DFT results

* N_O defect in amorphous InGaZnO4 with a low mass density of 4.75 g cm⁻³, O site with Zn–O = 2.06 Å and In–O = 2.07, 2.09 Å before defect formation: HSE06 (relaxed in HSE06) (remark: a learned potential made the glass; not checked against measurements, and a related check on crystals missed; one site in one model) transition level ε(0/+) measured down from the CBM 1.09 eV, transition level ε(-/0) measured down from the CBM 0.69 eV, transition level ε(-/+) measured from the VBM 1.42 eV, transition level ε(0/+) measured from the VBM 1.22 eV, transition level ε(-/0) measured from the VBM 1.62 eV